Simulation summary

Task: estimate the PBEsol result for triclinic CsGaBr6 (P1, No. 1).
Answer: minimum optical phonon frequency ω_min at the Γ point (imaginary modes negative) 18.69 cm^-1

Task: estimate the HISS result for trigonal Ti3SbO2 (P-3m1, No. 164).
Answer: minimum optical phonon frequency ω_min at the Γ point (imaginary modes negative) 37.12 cm^-1